First-principles data

Mg2RhBiO6 in R3, neutral Mg(i) defect, 40 atoms per supercell, pure elements as reference by MACE-MPA-0 (machine-learned potential) => formation energy -3.71 eV
ordered Ta0.5Nb0.5C in P-6m2, N(C) defect (next to 3 Nb and 2 Ta), 1/16 substitution by PET-OMAD-S (machine-learned potential) => substitution energy -1.47 eV
Hg2Zn2S3Se in Cm by WC => computed band gap 0.50 eV
Y2FeAl4Ge2 in I4/mmm, neutral Ge-on-Al antisite, 36-atom cell by GGA-PBEsol => density of states within about 0.4 eV of the Fermi level 0.375 states/eV per atom
Ba3Au2Zn2P4 in P-3m1, Ag(Zn) defect, 1/8 substitution by r²SCAN+SOC (remark: doubtful: it includes the strain energy of another functional's geometry) => substitution energy 0.43 eV
ordered PdSe0.5Te1.5 in P2_1 by rVV10 => mean distance from Te to its nearest neighbour 2.766 Å
Sc5Rh6Ga in Immm, (001) face, 6.7 Å slab by r2SCAN meta-GGA => work function 4.20 eV
PtNiZn3 in C2/c, (001) face, 8.6 Å slab by HSE06 hybrid DFT => work function 4.75 eV
TlAt (thallium astatide) in Fm-3m by r²SCAN+rVV10+SOC => computed band gap 1.12 eV
CaPb2SnTe4 in P2/m, Al(Sn) defect, 1/4 substitution by r2SCAN meta-GGA => lattice constant a 7.896 Å, lattice constant b 4.533 Å, lattice constant c 7.892 Å, mean distance from the doped site to its 6 nearest neighbours 3.010 Å, change in volume per atom -1.474 %
Ba4Ca5 in I4/mmm, Sr substituting for Ba, 1 in 12 by r²SCAN+SOC => density of states within about 0.4 eV of the Fermi level 1.429 states/eV per atom
Ca2IrRhAl in Imm2 by r2SCAN meta-GGA => volume 20.4 Å³/atom
Zr4Cd2O in P-1 by r2SCAN meta-GGA => computed band gap 0.00 eV
Rh3Pt in Pm-3m, Au(Rh) defect, 1/24 substitution by r2SCAN meta-GGA => substitution energy 0.62 eV
ZrMoGe in Pnma, (001) face, 8.3 Å slab by HSE06 hybrid DFT => work function 4.21 eV
ScInCrF6 in C2 by GGA-PBEsol => largest spin moment on one atom 3.200 μB